First-principles data

[DFT-r2SCAN] Ge₄MgRh₆ (space group P6̄m2, no. 187): Fermi-level density of states = 0.38 per eV per atom
[r²SCAN+U] FeO₆OsSr (space group P312, no. 149): heat of formation = -1.81 eV per atom
[DFT-r2SCAN] CuGa₂PdY (space group I4̄m2, no. 119): G = 29.0 GPa, Young's modulus (Y) = 79.9 GPa, Poisson coefficient = 0.38, calculated density = 7.49 g cm⁻³, bulk modulus = 106 GPa, universal anisotropy index A^U = 0.59
[r²SCAN+U] Mn₅O₁₂Si₃ (space group I4₁/a, no. 88): N_V (300 K) = 3.8e+20 cm^-3, energy separation to the next valence band of the same spin = 0.00 eV, magnitude of the VBM offset between spin channels = 1.61 eV
[DFT-r2SCAN] HfMoTi₂ (space group Immm, no. 71): average QTAIM charge of Hf = 0.61 e, average QTAIM charge of Ti = 0.68 e, average QTAIM charge of Mo = -1.97 e
[DFT-r2SCAN] YCuAu (space group P-6m2): mean Y Bader volume = 15.5 Å³, mean Cu Bader volume = 17.7 Å³, mean Au Bader volume = 26.8 Å³
[r²SCAN+rVV10] Bi₂MnSe₄ (space group Fd3̄m, no. 227): V_zz at the Bi nucleus = -4.18 ×10²¹ V/m², Bi quadrupolar asymmetry parameter η_Q = 0.00, magnitude of the Bi quadrupole coupling constant = 42.6 MHz, highest ν_NQR(Bi) = 7.10 MHz, V_zz at the Mn nucleus = 0.00 ×10²¹ V/m², V_zz at the Se nucleus = 5.58 ×10²¹ V/m²
[DFT-r2SCAN] AlGePt₆ (space group I4̄2m, no. 121): per-atom electron population of the occupied Ge(4p) states = 2.6, band center ε_4p − E_F of occupied Ge states = -5.61 eV
[DFT-r2SCAN] MoCoAs (space group Pnma): magnitude of the Co quadrupole coupling constant = 5.24 MHz, highest ν_NQR(Co) = 1.09 MHz, V_zz at the As nucleus = -2.77 ×10²¹ V/m², As quadrupolar asymmetry parameter η_Q = 0.41, magnitude of the As quadrupole coupling constant = 20.8 MHz, highest ν_NQR(As) = 10.7 MHz
[DFT-r2SCAN] YAuGe (space group P63mc): per-atom electron population of the occupied Y(4d) states = 2.1, band center ε_4d − E_F of occupied Y states = -3.61 eV, per-atom electron population of the occupied Au(5d) states = 9.5, band center ε_5d − E_F of occupied Au states = -6.00 eV, per-atom electron population of the occupied Ge(4s) states = 1.4, band center ε_4s − E_F of occupied Ge states = -9.65 eV
[DFT-r2SCAN] CuFeO (space group P4/nmm, no. 129): V_zz at the Cu nucleus = 0.80 ×10²¹ V/m², Cu quadrupolar asymmetry parameter η_Q = 0.00, magnitude of the Cu quadrupole coupling constant = 4.28 MHz, highest ν_NQR(Cu) = 2.14 MHz, V_zz at the Fe nucleus = 3.66 ×10²¹ V/m², Fe quadrupolar asymmetry parameter η_Q = 0.00
[r²SCAN+rVV10] Ni2HfSe3 (space group P21/m): distance between the nearest nickel and selenium atoms = 2.37 angstrom, distance between the nearest hafnium and selenium atoms = 2.56 angstrom
[r²SCAN+rVV10] BiSe₂Sn₄Te (space group P2/m, no. 10): unscreened Drude plasma frequency ħω_p = 4.22 eV, smallest principal value of unscreened ħω_p = 4.00 eV, energy of the lowest plasmon mode = 14.93 eV, localized surface plasmon resonance quality factor −ε_1/ε_2 at 633 nm = 0.35, total solar absorptance of an opaque surface = 32 %, T_vis of a 10 nm film = 11 %
[DFT-r2SCAN] Ra₂CmO₄ (space group Pbam, no. 55): energy separation to the next valence band of the same spin = 0.00 eV
[r²SCAN+rVV10] C₂H₈ClNS (space group P2₁/c, no. 14): energy spacing of the two uppermost valence bands = 0.00 eV
[r²SCAN+rVV10] CdCl₆PbRb₂ (space group Fm3̄m, no. 225): DOS effective mass m_d* of the conduction band = 0.88 m_e, conduction-band effective DOS at room temperature = 2.1e+19 cm^-3, energy distance from the lowest conduction band to the next = 2.21 eV, m_h* = 0.61 m_e, density of states effective mass of holes = 1.7 m_e, N_V (300 K) = 5.7e+19 cm^-3